First-principles data

r²SCAN+rVV10//rev-vdW-DF2 run on bond scission in (CH3)3CN* yielding CH3C(CH2)(CH3)N* + H* on hexagonal MoSi2(10-11) terminated by Si atoms (remark: the same calculation in rev-vdW-DF2 missed its lab check; the surface itself rearranges) finished: intrinsic activation energy of the surface step, from the adsorbed reactant = 1.76 eV
B2GP-PLYP-D3(BJ)//ωB97X-D3(BJ) run on gaseous SnF3I, name: trifluoroiodotin (remark: not checked against measurements) finished: ionization energy without geometry relaxation = 11.11 eV, first adiabatic ionization energy = 10.61 eV, EA_adiab = 2.65 eV
r²SCAN+rVV10 run on HfO2 (amorphous, 6.7 surface OH per nm²), O atom (in C5H9O2; bonded to C, and to Hf of the surface; one of 2 alike) of reacted tBuCOOH (split into C5H9O2 (on Hf) and H (on O)), coverage 0.84 per nm² (remark: one small patch, and a learned potential made the glass; other products may be lower) finished: d(O–C) = 1.27 Å, adsorbate–surface O–Hf bond length = 2.26 Å, vertical distance above the highest heavy atom of the adsorbate-free surface = -1.3 Å
ωB97M-V//PBE0-D3(BJ) run on gas-phase reaction TeH(OSiMe3) → Te + SiMe3(OH) (remark: not checked against measurements; spin-orbit coupling is treated only roughly) finished: reaction enthalpy ΔHr at T = 298 K = 38.9 kJ/mol, reaction Gibbs energy, ΔrG, at T = 298 K and p = 1 bar = 4 kJ/mol, reaction Gibbs energy, ΔrG, at T = 500 K and p = 1 bar = -22 kJ/mol, reaction Gibbs energy, ΔrG, at T = 700 K and p = 1 bar = -47 kJ/mol
scalar-relativistic PBE0 run on nitrogen–thallium neutral-atom pair in isolation, lowest electronic state found, relative to the separate atoms (remark: not checked against measurements; lacks spin-orbit coupling, which matters here) finished: pair potential V(r) at r = 0.8 Å = 171.6 eV, pair potential V(r) at r = 0.9 Å = 104.7 eV, pair potential V(r) at r = 1 Å = 64.43 eV, pair potential V(r) at r = 1.1 Å = 39.50 eV, pair potential V(r) at r = 1.2 Å = 23.85 eV, pair potential V(r) at r = 1.3 Å = 14.04 eV
scalar-relativistic LDA run on vanadium–tungsten neutral-atom pair in isolation, lowest electronic state found, relative to the separate atoms (remark: not checked against measurements) finished: pair potential V(r) at r = 0.7 Å = 643.2 eV, pair potential V(r) at r = 0.8 Å = 360.0 eV, pair potential V(r) at r = 0.9 Å = 204.2 eV
r²SCAN+rVV10 run on a-SiO2 with an OH site density of 4.1 sites/nm², reaction C4H10O3P* + H2 → BuPO3H2 + H* at a full inhibitor layer of butylphosphonic acid (bound by BuPO3H2 + OH* → PC4H10O3* + H2O; 3.4 per nm²), 1.45 nm² cell (remark: this method missed its lab check on layers' densities and losses; one patch of a glass that a learned potential made; the slab has a lower form) finished: activation energy from the adsorbed state = 1.42 eV, transition-state energy relative to the separated reactants = 1.30 eV, reaction energy to the adsorbed products, relative to the separated reactants = 0.60 eV, ΔE_rxn (separated reactants → separated products) = 1.90 eV, by-product desorption energy = 1.31 eV
r2SCAN run on amorphous In-Ga-Zn oxide (In:Ga:Zn = 1:4:1), O atom (bonded to 1 In and 2 Ga at 1.87 to 2.02 Å), defect-free, quenched sample 1 (remark: such values missed their lab check; a learned potential made the glass) finished: ¹⁷O quadrupolar coupling constant C_Q = 7.09 MHz, EFG tensor asymmetry = 0.19